r2SCAN+rVV10 gives Cd1 Hg2 Mg1 Te4 (I4̄2m, tetragonal) a formation energy per atom of -0.46 eV per atom.
r2SCAN+rVV10 gives Nb5 S2 Se2 (C2/m, monoclinic) an average volume per atom of 17.8 Å³ per atom.
r²SCAN predicts that Ag3 Sc5 (P4/mmm, tetragonal) (remark: the magnetic order is undecided) has a max. atomic moment of 0.44 μB, a magnetization of 0.00 T, a Fermi-level spin polarization magnitude of 0.00 % and an energy advantage of parallel spin alignment over the best alternative arrangement of -3 meV per magnetic atom.
r²SCAN gives Ca16 Cu1 O32 Si7 (P1, triclinic) (remark: the magnetic order is undecided) a total magnetic moment per atom of 0.05 Bohr magnetons per atom.